monoclinic O8Pd3Sn [No. 12] | DFT (r2SCAN) | energy of formation: -0.7 eV per atom
ZnSi2As2Te2 [P-421m], (101) surface | DFT (r2SCAN) | ionization potential: 5.1 eV